Formula; Symmetry; Case; Method; Bulk modulus B [GPa]
Nb3IrNi2; P4/mmm; -; PBEsol; 227
BaZn2MgSi2O8; P-3; -; rigid-ion Morse (force field); 114
Ti₃WAl₂; P4/mmm, #123; -; PET-MAD-S 1.6 (machine-learned potential); 124
CoNiCuAl2; P3m1; -; EAM (force field); 104
K₄Cu₄Se₃S; Imm2, #44; -; PBEsol; 42
SrYZn₄; Immm, #71; -; PBEsol; 56
Cu₂AuIn₂; P3m1, #156; -; PET-OMat-S (machine-learned potential); 82
NaRbBi2O4; C2; -; SevenNet-0 (machine-learned potential); 15
Zr₄AuAg; P4/mmm, #123; -; PBEsol; 122
Mg₃Ti₂Ru; P4/mmm, #123; -; PET-OMat-S (machine-learned potential); 65
BaPdTe; P-6m2, #187; -; PET-MAD-S 1.6 (machine-learned potential); 58
ScKTe2; P-3m1; -; vdW-DF2; 28
Al₄NP₃; Amm2, #38; -; MACE-MPA-0 (machine-learned potential); 98
HfZn₃; Pm-3m, #221; in the NbZn₃ lattice; LDA; 170
In₂CuGa₃O₆; C2/m, #12; -; MACE-MPA-0 (machine-learned potential); 134
Ru₂Pt₃; R-3m, #166; -; PBEsol; 305
MgPtCuIn; F-43m; -; PET-OMAD-S (machine-learned potential); 114
Ti2Ru3Bi2; R3m; -; PET-MAD-S 1.6 (machine-learned potential); 168
Ru₄Ni₂AlIn₅; I4/mmm, #139; -; PBEsol; 172
CsVOBrCl₃; P1, #1; -; PBEsol; 8
IrAl2; Immm; -; MACE-MPA-0 (machine-learned potential); 195
Rh2CuAl; P4mm; -; PBEsol; 208
Ga₃Al₂As₄Sb; R3m, #160; -; PET-OMAD-S (machine-learned potential); 60
RbLiCdO₂; C2/m, #12; -; PBEsol; 51
Zr2Au2GaAl; P-6m2; -; MACE-MPA-0 (machine-learned potential); 124
ZrWMoN₂; Cc, #9; -; MACE-MPA-0 (machine-learned potential); 235
Sr₂IrH₅; I4mm, #107; -; MACE-MPA-0 (machine-learned potential); 48
Hf₂TiVN₂; Pm, #6; -; PBEsol; 211
Mg₃BN₃; P4/mmm, #123; -; PET-MAD-S 1.6 (machine-learned potential); 118
NbMo3Se8; P-6m2; -; rVV10; 49
CaIrAu; Imma, #74; -; PET-OMAD-S (machine-learned potential); 136
PtAuIn; Imma, #74; -; r2SCAN; 123